θ-CuGa2 (P4/mmm), Ni substituting for Cu, 1 in 8
functional: OFR2
remark: doubtful: it includes the strain energy of another functional's geometry
energy of substitution: -0.75 eV

Na2CS3 (sodium trithiocarbonate) (C2/c), neutral Li interstitial, 36-atom cell, from the pure elements
functional: PET-OMAD-S (machine-learned potential)
E_f: -1.06 eV

KNbO3 (Amm2), neutral Nb-on-K antisite, 30-atom cell
functional: r2SCAN+rVV10
remark: doubtful: this method may have relaxed the cell to another structure than the given one
theoretical largest eigenvalue gap in the neighborhood of the Fermi level: 2.165 eV

V4Fe5Ga (P4/mmm)
functional: r2SCAN
remark: doubtful: it includes the strain energy of another functional's geometry
E_form: -0.03 eV atom⁻¹

PtSTe (Pm), Sb substituting for Te (site 1 of 4), 1 in 8
functional: HSE06+D3(BJ)
energy of substitution: -0.22 eV

SnPtO4 (Cmmm), (100)-oriented surface, 9.8 Å film
functional: HSEsol
conduction band minimum below the vacuum level: 7.57 eV

LaScTi2O6 (R3)
functional: MACE-MPA-0 (machine-learned potential)
B0: 146 GPa

YScSi (I4/mmm), (100)-oriented surface, 8.3 Å film
functional: LDA (VWN)
DOS within ~0.2 eV of EF: 1.468 states/eV per atom

MgScRhPd (F-43m), (110)-oriented surface, 4.5 Å film
functional: BLYP
DOS within ~0.2 eV of EF: 0.384 states/eV per atom

Rh3NiGa2 (P4/mmm)
functional: HSE06
DOS within ~0.4 eV of EF: 0.299 states/eV per atom
DOS spin polarization near EF: -49.97 %
maximum atom-resolved spin moment: 1.265 μ_B

Ti3FeAl3Si2 (P-62m), V substituting for Ti, 16.7% V
functional: LDA
DOS within ~0.4 eV of EF: 0.721 states/eV per atom

Mg5ZnIn2 (C2/m), Cd substituting for In, 1 in 8
functional: PBEsol
DOS within ~0.4 eV of EF: 0.381 states/eV per atom

CSiO4 (P2_1), neutral O vacancy (site 2 of 4), 24-atom cell
functional: PBEsol+D3
theoretical largest eigenvalue gap in the neighborhood of the Fermi level: 5.542 eV
theoretical energy gap between occupied and unoccupied states: 5.542 eV

AuZn2Ga (P4/mmm)
functional: HSE12
theoretical Eg: 0.00 eV

MgTi2C (P6_3/mmc), neutral Mg vacancy, 32-atom cell
functional: HSE06
DOS within ~0.4 eV of EF: 0.485 states/eV per atom

MnSb2 (manganese diantimonide) (Pa-3), (111)-oriented surface, 11.2 Å film
functional: r2SCAN
E_surf: 0.69 J m⁻²

rutile GeO2 (P42/mnm), Rh substituting for Ge, 1 in 8
functional: HSE06
remark: doubtful: differences from other cells or methods may come from unequal k-meshes, smearings or other settings
maximum atom-resolved spin moment: 0.615 μ_B

Hf6NiTe2 (P31m), Br substituting for Te, 1 in 6
functional: PBEsol+DMFT
largest lasting magnetic moment of any d shell in the paramagnetic regime: 0.057 μ_B
largest instantaneous d-shell magnetic moment: 1.075 μ_B

Ca2RhZn3 (R-3m), neutral Zn vacancy, 24-atom cell
functional: r2SCAN
avg. 1NN radial relaxation around the defect (+ outward, − inward): 0.044 Å
largest displacement of a host atom: 0.137 Å

Pd2SnPbF12 (R-3m)
functional: r2SCAN
remark: doubtful: the cell and its end members may not have kept one structure
formation energy referenced to the R-3m phases of PdPbF6 and PdSnF6: 0.037 meV per atom

ordered Ba0.5Sr0.5AgP (P-3m1)
functional: rVV10
theoretical energy gap between occupied and unoccupied states: 0.152 eV

Zr6NbRh5 (C2/m), Mn substituting for Zr (next to 2 Nb and 6 Rh), 1 in 12
functional: r2SCAN
unit-cell edge length a: 8.119 Å
lattice parameter b: 13.78 Å
c-axis lattice parameter: 4.593 Å
⟨d⟩ from the doped site to its 8 NNs: 2.867 Å
lattice volume change on a per-atom basis: -1.380 %

HfNbAg (P4/nmm)
functional: PET-OMat-S (machine-learned potential)
volume: 19.1 A^3/atom

ordered Hf0.75Zr0.25O2 (Pm), neutral Zr vacancy, 48-atom cell
functional: DD-PBE0
theoretical largest eigenvalue gap in the neighborhood of the Fermi level: 2.637 eV
theoretical energy gap between occupied and unoccupied states: 0.448 eV
total spin magnetic moment of the cell: 4 μ_B
maximum atom-resolved spin moment: 0.834 μ_B